With r2SCAN, we obtain for AlPd (space group R-3m) (on the lattice of AuAl) an elastic Debye temperature of 267.1 K.
With GFN1-xTB (tight binding), we obtain for rock-salt InN an elastic Debye temperature of 425.8 K. Experimentally, InN (wurtzite, P63mc) has a Debye temperature of 660 K (calorimetric, calorimetry).